| Formula | Symmetry | Theory | Result |
|---|---|---|---|
| Ca₅Cu₂Zn | I4/mcm, No. 140 | r²SCAN | bulk modulus 31 GPa |
| CdMnInBr₅ | C2/c, No. 15 | r2SCAN+U+rVV10 | electrons per atom (filled shells, In 5p) 0.8; electrons per atom (filled shells, Br 4p) 5.6; band centre from the valence band top (filled shells, Br 4p) -2.26 eV |